DFT results

Ziman's formula (on r2SCAN's electron-phonon coupling, with PBEsol's spin-orbit correction) predicts that Ta2Nb2C3 [No. 12] has a phonon-limited TCR at 300 K of 0.427 % per K.

Ziman's formula (on r2SCAN's electron-phonon coupling, with PBEsol's spin-orbit correction) predicts that Sc3IrAg2 [Cmmm] has a phonon-limited TCR at 300 K of 0.352 % per K.

Ziman's formula (on r2SCAN's electron-phonon coupling, with PBEsol's spin-orbit correction) gives Ti3Os2Zn [No. 164] (spin-orbit: if heavy) a phonon-limited TCR at 300 K of 0.389 % per K.

Ziman's formula (on r2SCAN's electron-phonon coupling, with PBEsol's spin-orbit correction) gives HfTiN2 [No. 194] (spin-orbit: if heavy) a phonon-limited TCR at 300 K of 0.431 % per K.

Ziman's formula (on r2SCAN's electron-phonon coupling, with PBEsol's spin-orbit correction) predicts that La3Ta2N6 [No. 139] has a phonon-limited TCR at 300 K of 0.421 % per K.

Ziman's formula (on r2SCAN's electron-phonon coupling, with PBEsol's spin-orbit correction) gives W2AlSi3 [No. 99] a phonon-limited TCR at 300 K of 0.404 % per K.

Ziman's formula (on r2SCAN's electron-phonon coupling, with PBEsol's spin-orbit correction) predicts that TiWAu [No. 129] (spin-orbit: if heavy) has a phonon-limited TCR at 300 K of 0.369 % per K.

Ziman's formula (on r2SCAN's electron-phonon coupling, with PBEsol's spin-orbit correction) gives Hf2Si [No. 140] a phonon-limited TCR at 300 K of 0.367 % per K.